First-principles data

At the DFT-HSE06 level, a (010) thin film of ordered Sr0.5Ca0.5H2 (~14 Å thick, indexed on the ordered crystal's axes, outermost H replaced by Cl) shows a calculated band-gap energy of 4.22 eV. At the revPBE level, the (111) facet of bcc Mo (9.9 Å thick layer) shows a calculated band-gap energy of 0.00 eV. Experimentally, bulk Mo (Im-3m) has a band gap of 0 eV (a metal, no gap).